Computed values

Task: estimate the GGA-PBEsol result for Au6SnTi [C2/m, no. 12] (+0.75% biaxial strain in the (001) plane).
Answer: volume per atom 17.5 A^3/atom

Q: What does r2SCAN+D3(BJ) give for CH7N7O4 [Pc, no. 7] (remark: doubtful)?
A: The conduction-band effective mass is 6.60 m0.

Q: What does r²SCAN give for AsBa2BiHg [Cmc21, no. 36]?
A: The volume per atom is 36.1 A^3/atom.

Q: What does HSE give for Ge3Mg4Se5Te2 [R3m, no. 160] (-3% biaxial strain in the (0001) plane)?
A: The computed VBM–CBM gap is 0.75 eV.

Task: estimate the r²SCAN result for AlIn4P4Sb [Imm2, no. 44] (+3% biaxial strain in the (001) plane).
Answer: volume per atom 26.9 A^3/atom

Q: What does r²SCAN give for Hf4MgNi6Ti [Imm2, no. 44] (-0.5% biaxial strain in the (001) plane)?
A: The first-shell Ni bond distance (max.) is 3.182 Å and the strain perpendicular to the (001) plane is 0.595 %.

Task: estimate the HSE06+D3(BJ) result for Se2Te2TiZr [C2/m, no. 12] (on the lattice of HfZrSe2Te2).
Answer: computed VBM–CBM gap 0.00 eV

Q: What does HSE give for BiLu2P [P4/nmm, no. 129]?
A: The density of electronic states g(E) within roughly 0.2 eV on either side of the Fermi level is 0.095 states/eV per atom.